1. otherwise bare Si(001)-2×1, band of the bend of SiH bonded to three Si (2 modes per cell) at the reacting site before the step H* + H* → H2(g) (at neighbouring atoms of two dimers in one row (Si-H and Ge-H)), simulation cell of 2.4 nm²: r2SCAN+rVV10 harmonic vibrational frequency (intensity-weighted average) 617 cm^-1, harmonic band position after H → D exchange 455 cm^-1